Simulation summary

a-InGaZnO4, metal atom (of those within 4 Å) whose 1s level changes most at interstitial H (charge +1) | DFT-r2SCAN (remark: such values missed their lab check; a learned potential made the glass; some sites include a lasting rearrangement of the glass) | size of the quadrupole coupling C_Q of ⁷¹Ga (mean over 25 sites where that is Ga) 17.4 MHz | size of the quadrupole coupling C_Q of ⁷¹Ga (lowest of 25 sites where that is Ga) 9.2 MHz | size of the quadrupole coupling C_Q of ⁷¹Ga (highest of 25 sites where that is Ga) 30.4 MHz | scatter (1σ) of the size of the quadrupole coupling C_Q of ⁷¹Ga (over 25 sites where that is Ga) 5.2 MHz | size of the quadrupole coupling C_Q of ⁷¹Ga (mean over the 17 sites where it's bonded to 4 O) 17.5 MHz | size of the quadrupole coupling C_Q of ⁷¹Ga (mean over the 8 sites where it's bonded to 5 O) 17.1 MHz